Simulation summary

[PBEsol] CsAgSe4 (space group P212121), (001) surface, 13.9 Å film: mean NN distance = 2.616 angstrom, height difference between the highest and lowest nuclei in the film = 11.71 angstrom, minimum interatomic distance = 2.381 angstrom